First-principles data

| Compound | System | Functional | Remark | Result |
|---|---|---|---|---|
| β-Si3N4 (0001) surface with NH2 and NH densities of 6.0 and 6.0 nm⁻², respectively | reaction N-SiCl3* + N2H4 → N-SiCl2(NHNH2)* + HCl (co-reactant's ligand exchange; following N-H* + SiCl4 → N-SiCl3* + HCl; the grafted Si is bonded to one NH of the surface), 1.50 nm² supercell | ωB97M-V//r²SCAN+rVV10 | r2SCAN+rVV10 missed its lab check on barriers; other bonds change too | barrier for the back reaction of the adsorbed products 0.89 eV; ΔE‡_overall, largest rise from any state to a subsequent one, desorption step included 1.07 eV |
| gaseous As(CF3) | name: (trifluoromethyl)arsenic | ωB97M-V//ωB97X-D3(BJ) | - | ΔE for cation relaxation from the neutral equilibrium structure to a rearranged structure -1.43 eV; energy of the optimised anion relative to the vertically formed anion -0.12 eV |